Simulation summary

Ca-doped polar orthorhombic Hf0.5Zr0.5O2 (Pca2₁) with Ca on 6.25% of cation sites and charge-compensating vacancies on 3.12% of O sites, Hf15Zr15Ca2O62 SQS supercell, one configuration, matched to the polar phase's (001) plane at -2% biaxial strain, own lowest-energy orientation by r2SCAN (remark: not checked against measurements) → short lattice constant of the pseudocubic cell 4.955 angstrom, intermediate axis length of the pseudocubic unit cell 5.167 angstrom, longest pseudocubic lattice parameter 5.300 angstrom
α-cristobalite SiO2(101) with 4.9 single silanols per nm², reaction O-SiH2Me* + O3 → O-SiH2(OOOMe)* (oxidant's insertion; following O-H* + SiH3Me → O-SiH2Me* + H2; the grafted Si is bonded to one O of the surface), 1.63 nm² cell by rev-vdW-DF2//r2SCAN+rVV10 (remark: not checked against measurements; a lower path may exist; one determinant describes ozone poorly) → activation barrier relative to the adsorbed state 0.74 eV, ETS − E(separated reactants) 0.49 eV, activation energy for the back reaction 3.24 eV, Ea,overall (largest energy increase from any state to a later one) 0.74 eV
water-solvated [Mn(CH2N5)(OH)(H2O)4] complex, octahedral, sextet, ligand bound by 1 ring N; ligand, in any protonation state: 5-aminotetrazolate by B3LYP-D4/C-PCM with 12 explicit outer waters → average distance between Mn and the coordinating ring N of the ligand 2.245 angstrom, mean Mn–OH bond distance 2.099 angstrom, mean Mn–O(water) bond distance 2.281 angstrom, number of hydrogen bonds donated to outer-sphere water molecules 7, total number of HBs accepted from the outer solvating waters 8
rhombohedral LaAlO3 (R-3c, rhombohedral), strontium-for-lanthanum substitution (Sr(La)), total magnetic moment 1 μB for q = 0 and 0 μB for q = -1 by HSE06 + one-dimensional multiphonon theory (remark: from an extrapolated curve; other routes probably dominate; such values missed their lab check badly, and real capture can be far faster) → hole trapping cross-section at 300 K, direct multiphonon mechanism, trap charge -1 before capture 3.3e-15 cm², hole trapping cross-section at 150 K, direct multiphonon mechanism, trap charge -1 before capture 1.5e-15 cm², hole trapping cross-section at 450 K, direct multiphonon mechanism, trap charge -1 before capture 5e-15 cm², direct multiphonon hole capture coefficient at 300 K for the defect in charge state -1 2.4e-08 cm³/s, Ea(σp) near 300 K, q = -1 before capture 0.03 eV
paraguanajuatite (Bi2Se3), gallium-for-bismuth substitution (Ga(Bi)), at the chemical-potential limit giving the lowest formation energy, Δμ(Ga) = -1.24 eV, Δμ(Bi) = -0.6 eV (elemental references) by r2SCAN+rVV10 with HSE06 band edges (remark: the defect may not keep this charge in a larger cell; not checked against measurements) → formation energy at the VBM for charge state -1 1.88 eV
otherwise clean pseudomorphic Si0.5Ge0.5(001)-2×1 on Si (−2.0% in-plane strain), reaction SiHCl* → SiCl* + H* (decomposition of an adsorbed fragment; the group's H moves to a surface Ge atom that is bonded to its site) bridging neighbouring atoms of two dimers in one row (Si and Si), surface supercell of 2.36 nm² by RPBE//r2SCAN+rVV10 (remark: r2SCAN+rVV10 missed its lab check on barriers; one random arrangement of the alloy; the reference surface relaxed to a lower form) → ΔE‡ 0.87 eV, activation energy for the back reaction 0.67 eV
B2 Zr1 (P6/mmm, hexagonal), interstitial fluorine atom (F(i)), lowest-energy site, F coordinated by 3 Zr and 8 B, relative to gas-phase F2 by PBEsol on rescaled r2SCAN geometries (remark: not checked against measurements) → E_sol (no ZPE) 2.90 eV, ΔE_sol (with r2SCAN ZPE correction) 2.96 eV
am-Ga2O3, O atom (of a hydroxyl; neighbours Ga at 1.96 Å (which has 5 O), Ga at 1.97 Å (6 O), Ga at 2.33 Å (5 O); H at 0.966 Å; 0.97 Å from the defect) at interstitial H (charge -1; as a hydroxyl; nearest metals Ga at 2.5 Å, Ga at 2.6 Å, Ga at 2.9 Å, Ga at 3.2 Å and Ga at 3.2 Å) by r2SCAN (remark: such values missed their lab check; a learned potential made the glass; it may ionize in a larger cell; metals trap two of the electrons) → ¹⁷O quadrupole coupling constant (C_Q) -7.09 MHz, asymmetry parameter η of the electric field gradient tensor 0.67
Hf1 O4 Zr1 (Pc, monoclinic), yttrium-strontium pair (Y(Hf)–Sr(Hf)), polar orthorhombic phase, Hf and Zr in alternate (001) planes, charge 0, spin 1/2, about C1 symmetry, nucleus: O with 2 Zr at 2.07 to 2.26 Å, 1 Hf at 2.15 Å and 1 O at 2.30 Å, 2.3 Å from the atom with the most spin by r2SCAN on HSE06 geometries (remark: a lower, rearranged state exists; in a test radical the isotropic part was over 25% off the all-electron value) → ¹⁷O A_iso -54.4 MHz, uniaxial hyperfine constant b of the oxygen-17 nucleus (A∥ = a + 2b) -44.8 MHz
fluorinated rutile GeO2(110), with 5.6 terminal F and 5.6 bridging F per nm², after replacing 0.9 O per nm² by 2 F each, reaction O(surface) + F2(g) → 2 F(surface) + 1/2 O2(g), 1.07 nm² cell by rev-vdW-DF2//r2SCAN+rVV10 (remark: not checked against measurements; a rebuilt layer, which a real surface needn't reach; sensitive to the slab's thickness) → mean energy of reaction for building up this coverage from zero -2.91 eV
clean Pt(111), ordered monolayer of the thiol C11H24OS (R-SH → RS* + ½ H2, R = 11-hydroxyundecyl), coverage 4.28 molecules nm⁻², 2 per surface cell by optB88-vdW on rev-vdW-DF2 geometries (remark: this kind of calculation missed its lab check; such changes were mostly too negative; noisy by about 0.05 eV) → work function change upon coating -2.19 eV
Nb1 P1 (I41md, tetragonal), suspended (112)-oriented film, 1.09 nm in thickness,, 10 atomic layers thick, different top and bottom surfaces, ordered adsorption of O (3.4 atoms/nm²) on the Nb-terminated top only, conduction along [1-10] at 300 K by r2SCAN (remark: not checked against measurements) → width-normalized ballistic conductance at ΔEF = -0.2 eV 1.54 G₀/nm, width-normalized ballistic conductance at ΔEF = -0.1 eV 1.53 G₀/nm, width-normalized ballistic conductance at ΔEF = +0.1 eV 2.10 G₀/nm, width-normalized ballistic conductance at ΔEF = +0.2 eV 2.98 G₀/nm
iodine adatom on the (0001) face of ruthenium with a pre-existing C5H5 adlayer of 1.9 rings per nm², A = 1.59 nm² by RPBE//rev-vdW-DF2 (remark: the same calculation in rev-vdW-DF2 missed its lab check on clean surfaces) → Ead (negative = bound) -2.78 eV
4H-SiC (P63mc), Ga on Si's site next to O on C's site, 4H polytype, charge 0, spin 1/2, on the hexagonal site of Si and the quasi-cubic site of C, about C1 symmetry, nucleus: Ga with 3 C at 1.96 Å and 1 O at 2.15 Å, part of the defect, 3.37 Å from the atom with the most spin by HSE06 (remark: the isotropic part lacks core polarization) → gallium-69 hyperfine parameter along the principal axis of weakest coupling 15.5 MHz, middle principal value of A(⁶⁹Ga) by magnitude 17.3 MHz, largest-magnitude principal value of the ⁶⁹Ga hyperfine tensor 44.3 MHz
reaction CCHCC* → CHCC* + C* on theta-CuAl2(101) with mixed Al/Cu termination by RPBE//rev-vdW-DF2 (remark: the surface itself rearranges) → reaction barrier measured from the adsorbed reactant 0.99 eV
p(2×2) buckled-dimer reconstruction of clean Si(100), band of the C-H stretch of CH3 bonded to N (the lower in wavenumber of 2 such; one mode per cell) at the reacting site after the step HfCp(NMe2)3 → Hf(C5H5)(NMe2)2* + NMe2*, simulation cell of 1.2 nm² by rev-vdW-DF2 (remark: not checked against measurements; the product may have lower forms) → IR intensity per cell with the field normal to the surface 0.1 km/mol